Hf5Sn3S (P63/mcm) by r²SCAN -> EFG tensor eigenvalue Vzz for Sn 12.2 ×10²¹ V/m², EFG asymmetry (Sn) 0.56, EFG tensor eigenvalue Vzz for S -3.86 ×10²¹ V/m², EFG asymmetry (S) 0.00, magnitude of the S quadrupole coupling constant 6.48 MHz, highest pure quadrupole resonance frequency of sulfur 3.24 MHz
rhombohedral Al₂Fe₂V₃ (No. 166) by r²SCAN -> EFG tensor eigenvalue Vzz for Fe 1.96 ×10²¹ V/m², EFG asymmetry (Fe) 0.00, EFG tensor eigenvalue Vzz for Al 0.95 ×10²¹ V/m², EFG asymmetry (Al) 0.00, magnitude of the Al quadrupole coupling constant 3.37 MHz, highest pure quadrupole resonance frequency of aluminum 1.01 MHz
hexagonal SrBa₂Si₆ (No. 191) by r²SCAN -> EFG tensor eigenvalue Vzz for Ba -2.59 ×10²¹ V/m², EFG asymmetry (Ba) 0.00, magnitude of the Ba quadrupole coupling constant 14.8 MHz, highest pure quadrupole resonance frequency of barium 7.40 MHz, EFG tensor eigenvalue Vzz for Sr -1.53 ×10²¹ V/m², EFG asymmetry (Sr) 0.00
monoclinic PdNi₃TiZr₂As₄ (No. 6) by r²SCAN -> EFG tensor eigenvalue Vzz for Ti -1.12 ×10²¹ V/m², EFG asymmetry (Ti) 0.91, magnitude of the Ti quadrupole coupling constant 6.70 MHz, highest pure quadrupole resonance frequency of titanium 1.31 MHz